Computed values

When orthorhombic Nb₅TaAs₂P₄ (Imm2) (-1% biaxial strain in the (001) plane) is calculated with PET-OMAD-S (machine-learned potential), the E_strain is 3.106 meV atom⁻¹ and the mean in-plane stress σ_∥ (positive = tensile) is -3.103 GPa.